formula & space group & case & method & field gradient Vzz at Co [10²¹ V/m²] & asymmetry η of the gradient at Co & quadrupole coupling of ⁵⁹Co [MHz] & frequency of ⁵⁹Co's highest NQR line [MHz] \\
\hline
YCoGe & Pnma, orthorhombic & element: Co & DFT (r2SCAN) & -5.13 & 0.68 & 52.08 & 10.62 \\